Computed values

* bare (110) surface of RuO2, ordered monolayer of the amine C4H11N (R-NH2 → RNH2*, R = butyl), 3.4 molecules per nm², 2 per cell: optB88-vdW on rev-vdW-DF2 geometries (remark: this kind of calculation missed its lab check; r2SCAN+rVV10's magnetism here may be an artefact; such changes were mostly too negative; noisy by about 0.05 eV; without spin, though the layer may be magnetic) change in work function on coating -1.98 eV
* bare (10-10) surface of AlN, ordered monolayer of the amine C4H11N (R-NH2 → RNH2*, R = butyl), 2.59 molecules per nm², 2 per cell: rev-vdW-DF2 (remark: this kind of calculation missed its lab check; such changes were mostly too negative; protons moved, so the layer isn't quite the equation's product) change in work function on coating (the step in the vacuum level, with no band bending) -1.10 eV
* bare Ta(110) substrate, ordered monolayer of the alkyne C12H5F17 (R-C≡CH → RCC* + ½ H2, R = 1H,1H,2H,2H-perfluorodecyl), 2.61 molecules per nm², 1 per cell: rev-vdW-DF2 (remark: this kind of calculation missed its lab check; such changes were mostly too negative) change in work function on coating -0.08 eV
* bare Ni(111) substrate, ordered monolayer of the carboxylic acid C11H5F17O2 (R-COOH → RCOO* + ½ H2, R = 1H,1H,2H,2H-perfluorodecyl), 2.75 molecules per nm², 1 per cell: rev-vdW-DF2 (remark: this kind of calculation missed its lab check; such changes were mostly too negative) change in work function on coating 0.34 eV
* bare tetragonal SrTiO3(001), SrO-ended, ordered monolayer of the phosphonic acid C4H11O3P (R-PO(OH)2 → RPO3H* + H*, R = butyl, H* on a surface anion), 4.95 molecules per nm², 3 per cell: optB88-vdW on rev-vdW-DF2 geometries (remark: this kind of calculation missed its lab check; such changes were mostly too negative) change in work function on coating (the step in the vacuum level, with no band bending) 2.00 eV
* bare Cu(110) substrate, ordered monolayer of the phosphonic acid C8H19O3P (R-PO(OH)2 → RPO3H* + ½ H2, R = octyl), 4.46 molecules per nm², 2 per cell: optB88-vdW on rev-vdW-DF2 geometries (remark: this kind of calculation missed its lab check; such changes were mostly too negative; noisy by about 0.05 eV; a thicker slab binds a little more weakly) change in work function on coating -0.41 eV
* bare Au(111) substrate, ordered monolayer of the alkyne C8H6 (R-C≡CH → RCC* + ½ H2, R = phenyl), 3.43 molecules per nm², 1 per cell: optB88-vdW on rev-vdW-DF2 geometries (remark: this kind of calculation missed its lab check; such changes were mostly too negative; noisy by about 0.05 eV; without the herringbone reconstruction) change in work function on coating -1.80 eV
* bare Ir(111) substrate, ordered monolayer of the carboxylic acid C12H24O2 (R-COOH → RCOO* + ½ H2, R = undecyl), 4.49 molecules per nm², 2 per cell: optB88-vdW on rev-vdW-DF2 geometries (remark: this kind of calculation missed its lab check; such changes were mostly too negative; noisy by about 0.05 eV) change in work function on coating -1.96 eV